First-principles data

Within r2SCAN+rVV10 shifted to the HSE06 gap, cesium thallium chloride (Cs₂TlCl₅) (Pnma) is found to have a refractive index for 589 nm light polarised parallel to the a-axis of 1.88, a b-axis refractive index at 589 nm of 1.88 and a nc(589 nm) of 1.90.